formula	symmetry	system	functional	remark	result
Mo (molybdenum)	Im-3m	substitutional Ar on the Mo site at the 1/2⟨111⟩ edge dislocation, Burgers vector 1/2⟨111⟩, line along ⟨112⟩, glide plane (110), one defect per 7.7 Å of line	DFT-PBEsol	-	d_NN(Ar) in the bulk 2.73 Å; Löwdin atomic charge on Ar (bulk) 0.43 e
SiO2 in the amorphous state	-	one CO molecule, at one cell's bottleneck, in a ring of 9 Si and 9 O atoms, centred 2.25 Å from the nearest atom of the undisturbed glass, closest contact C to O 2.56 Å	r2SCAN+rVV10	not checked against measurements; a learned potential made the glass	overall permeation barrier along the optimal minimum-energy path (MEP) through the glass, referenced to the isolated gas species 0.74 eV; energy barrier for diffusion along the easiest path through the glass (highest point minus lowest-energy site) 1.08 eV; ZPE correction to the activation energy of permeation 0.05 eV
Si (silicon)	-	Sn–H defect pair (Sn_Si–H_i), charge 0, spin 1/2, about C3v symmetry, nucleus: Sn with 4 Si at 2.55 to 2.83 Å, part of the defect and with the most spin	hybrid DFT (HSE06)	this charge is never the stable one; sensitive to the k-mesh	site spin magnetisation (Voronoi-cell integration) 0.288 electrons; spin-up minus spin-down s occupation in the atom's PAW sphere 0.039 electrons; integrated p spin density inside the atomic PAW sphere 0.166 electrons
clean W(110)	-	HfCl4 adsorbed on a full inhibitor layer of butylamine (bound by BuNH2 → C4H10N* + ½ H2; 6.1 per nm²), less one molecule per cell,, 1.48 nm² cell, gas at 10 Pa	transition-state theory on optB88-vdW//r2SCAN+rVV10	not checked against measurements; with estimated vibrations	log₁₀ of the equilibrium fractional surface coverage of the undissociated molecule at 250 °C, reactions excluded -8.1
BPSG with an atomic ratio B:P:Si = 3:2:14 (modeled as Si28B6P4O75)	-	one NH3 molecule, at one cell's bottleneck, in a ring of 5 Si, 1 B, 1 P and 7 O atoms, centred 2.14 Å from the nearest atom of the undisturbed glass, closest contact H to O 2.12 Å	r2SCAN on r2SCAN+rVV10 geometries	not checked against measurements; the glass is a bond-switching model; a lower path may be missing	overall permeation barrier along the optimal minimum-energy path (MEP) through the glass, referenced to the isolated gas species 0.56 eV; energy barrier for diffusion along the easiest path through the glass (highest point minus lowest-energy site) 1.31 eV
the reaction Ni(CH2CHCH2)2(g) + 2/3 Si3H8(g) → NiSi2(s) + 2 CH3CHCH2(g) + 5/3 H2(g)	-	-	optB88-vdW//rev-vdW-DF2	this method missed its lab check, putting depositions too far uphill	ΔE_elec of reaction -2.91 eV; free energy change of the reaction at 200 °C, 1 bar of each gas -3.95 eV; free energy change of the reaction at 300 °C, 1 bar of each gas -4.18 eV; free energy change of the reaction at 400 °C, 1 bar of each gas -4.41 eV
Al0.67Sc0.33N (wurtzite), Zn content 2.08% and Ti content 2.08% of cation sites	-	stress-free, one quasi-random Al30Sc16TiZnN48 cell	DFT-PBEsol	the same calculation in r2SCAN+rVV10 missed its lab check	ε∞ (E ⊥ c) 5.54; high-frequency dielectric constant parallel to the c axis 5.90
the reaction CH3C(CH2)CH3* → CH3C(CH2)CH2* + H* on Al-terminated RuAl(100)	-	-	rev-vdW-DF2	-	stretched C-H bond length in the TS geometry (bond breaking) 1.70 Å; ν_imag of the transition state (magnitude, slab frozen) 698 cm^-1; q_Bader(ads) at the TS -1.50 e; ZPVE correction to the forward barrier height -0.13 eV
bixbyite scandium oxide	-	N–H defect pair (N_O–H_i), charge 0, C1 symmetry, local vibrational mode: the highest of 2, mainly a stretch of N-H	DFT (r2SCAN)	-	mode kinetic energy fraction on the defect H 0.94; mode kinetic energy fraction on the defect N 0.06; displacement angle θ relative to ⟨111⟩ (defect H) 7 deg
anatase titanium dioxide	I41/amd	F–H defect pair (F_O–H_i), charge +2, atom: O with 1 H at 0.98 Å and 3 Ti at 2.08 to 2.19 Å, 1.0 Å from the defect	PBEsol ΔSCF on r2SCAN geometries	such values missed their lab check	binding-energy shift of the O 1s photoemission peak from its position in the defect-free material 1.72 eV
otherwise H-passivated Ge(001)-2×1 surface	-	reaction GaCl3(g) → GaCl2* + Cl* (dissociative adsorption) at the two atoms of one dimer (bare Ge and bare Ge), 2.56 nm² cell	rev-vdW-DF2//r2SCAN+rVV10	not checked against measurements	energy of reaction from isolated reactants to product, at the best site identified -1.81 eV
Σ3 [1-10] (110)_1/(114)_2 asymmetric tilt boundary in a bcc Nb bicrystal	-	-	DFT (r2SCAN)	not checked against measurements	ideal fracture energy referenced to plain, relaxed crystal surfaces 3.71 J/m²; perfect-crystal cleavage energy for the planes of the boundary 4.76 J/m²
gas-phase reaction InH2(vinyl) → InH + C2H4	-	-	PBE0-D3(BJ)	not checked against measurements	H_TS − H_reactants at 298 K, single step 212.7 kJ mol⁻¹; entropy of activation at 298 K and 1 bar (one step) 4 J/(mol K)
tetragonal P42/nmc Hf0.5Zr0.5O2 with Be substituting 3.12% of the cation sites and charge-compensating vacancies on 1.56% of the O sites	-	stress-free, one quasi-random Zr16Hf15BeO63 cell	DFT (r2SCAN)	not checked against measurements	calculated E_g (counting any defect levels) 4.55 eV
amorphous In-Ga-Zn oxide (In:Ga:Zn = 1:1:2)	-	O atom (bonded to 1 In, 1 Ga and 2 Zn; to 1 In and 3 Zn without the defect; 3.96 Å from the defect) at an O vacancy (charge +2; the missing O was bonded to 2 Ga and 1 Zn; nearest metals Ga at 1.7 Å, Zn at 1.9 Å, Ga at 1.9 Å, Zn at 3.3 Å and In at 3.3 Å)	DFT (r2SCAN)	such values missed their lab check; a learned potential made the glass; the structure isn't a minimum in HSE06; includes a lasting rearrangement of the glass	¹⁷O QCC (C_Q) 1.84 MHz; quadrupole asymmetry parameter η 0.45
hcp Ru (10-11)[1-210] symmetrical tilt grain boundary containing N	-	interstitial, 2.53 solute atoms per nm²	r2SCAN + Landauer transport	this method missed its lab check on pure metals' clean boundaries	added area-specific resistance vs. the undoped boundary 0.179 fΩ m²; RA product 0.462 fΩ m²; average probability of electron reflection 42.9 %; Landauer conductance divided by cross-sectional area 0.9277 ×10¹⁵ S/m²
H atom transfer from adsorbed CH3CHC to the Al-terminated Al3Ta(110) surface, leaving CH2CHC*	-	-	rev-vdW-DF2	not checked against measurements	reaction energy relative to isolated adsorbed species, without coadsorbate interactions 0.62 eV
the gas-phase dissociative ionization e⁻ + CF2ClCF2Cl → CF2ClCFCl⁺ + F + 2 e⁻	-	parent molecule: 1,2-dichlorotetrafluoroethane	PBE0-D3(BJ)//ωB97X-D3(BJ)	-	thermodynamic threshold energy at 0 K 13.45 eV
amorphous HfO2 surface bearing 6.7 OH groups per nm²	-	reaction O-H* + Ru(EtCp)2 → O-Ru(EtCp)* + EtCpH (Ru(EtCp)2 = bis(ethylcyclopentadienyl)ruthenium), 1.19 nm² cell	HSE06-D3(BJ)//r2SCAN+rVV10	r2SCAN+rVV10 missed its lab check on barriers; crowded by its periodic images; one patch of a glass that a learned potential made	activation barrier relative to the adsorbed state 2.37 eV
NiPr2⁺ (rearranged structure) + SiH3⁻ ion-pair channel of electron collisions with SiH3(NiPr2) in the gas phase	-	-	CCSD(T)//ωB97X-D3(BJ)	not checked against measurements	thermodynamic threshold energy at 0 K 7.50 eV
the gas-phase abstraction MoOF4 + SiCl3 → MoOF3 + SiCl3F	-	-	PBE0-D3(BJ)//ωB97X-D3(BJ)	the same calculation in ωB97M-V missed its lab check on activation energies; part of the path wasn't followed, so the barrier may be higher	transition-state enthalpy at 298 K (relative to the separated reactants, doublet path) -15.4 kJ/mol
beta-silicon nitride	-	C–P defect pair (C_N–P_Si), in its lowest form at each charge	hybrid DFT (HSE06)	the supercell may bias an open shell's anisotropy; not checked against measurements	rate of change of the formation energy with equibiaxial tensile strain in (001), charge +1, Fermi level at the top of the valence band -120 meV/%; strain sensitivity of the defect formation energy under [100] uniaxial tensile stress, signed minimum over orientations (q = +1, Fermi level at VBM) -50 meV/%; max. dE_f/dε over orientations (uniaxial stress ∥ [100], tensile ε > 0, q = +1, E_F = E_VBM) -27 meV/%
gaseous Ir(CO)2	-	name: dicarbonyliridium	B2GP-PLYP-D3(BJ)//ωB97X-D3(BJ)	not checked against measurements	vertical IE 8.61 eV; EA_ad 2.37 eV; E(neutral) − E(anion) at the anion's equilibrium geometry 2.97 eV
SiBr(ads) + H(ads) → HBr(ads) + Si(ads) on Si-terminated TaSi2(10-12)	-	-	harmonic transition-state theory on RPBE//rev-vdW-DF2	the surface itself rearranges; an earlier saddle may be higher	log10 of the forward reaction rate per site in s⁻¹ at unit coverages and 200 °C -4.8; log10 of the forward reaction rate per site in s⁻¹ at unit coverages and 300 °C -1.7; log10 of the forward reaction rate per site in s⁻¹ at unit coverages and 400 °C 0.5; log10 k_b (s⁻¹ per site, unit coverages) at 300 °C 7.9